Computed values

[RPBE on r²SCAN geometries] Nb4N3 [I4/mmm], dissolved Bi, rich limits set by the pure elements or spontaneous vacancies, ignoring other compounds (remark: the same calculation in r2SCAN missed its lab check; this route is in doubt): equilibrium activation energy of diffusion by Nb vacancies, from its most stable site (Nb-rich) = 4.31 eV, equilibrium activation energy of diffusion by Nb vacancies, from its most stable site (N-rich) = 2.94 eV
[r2SCAN meta-GGA] NbC (niobium(IV) carbide) [#225], Ni impurity, Δμi ≤ 0 and vacancy E_f ≥ 0 as the only bounds on the rich limits, no limits from other compounds (remark: this method missed its lab check; this route is in doubt): equilibrium activation energy of diffusion by Nb vacancies, from its most stable site (Nb-rich) = 7.36 eV, equilibrium activation energy of diffusion by C vacancies, from its most stable site (Nb-rich) = 2.58 eV, equilibrium activation energy of diffusion by Nb vacancies, from its most stable site (C-rich) = 7.17 eV, equilibrium activation energy of diffusion by C vacancies, from its most stable site (C-rich) = 2.64 eV
[PBEsol on r²SCAN geometries] Nb2N (niobium subnitride) [#162], La impurity, Δμi ≤ 0 and vacancy E_f ≥ 0 as the only bounds on the rich limits, no limits from other compounds (remark: the same calculation in r2SCAN missed its lab check): equilibrium activation energy of diffusion by Nb vacancies, from its most stable site (Nb-rich) = 6.01 eV, equilibrium activation energy of diffusion by Nb vacancies, from its most stable site (N-rich) = 4.40 eV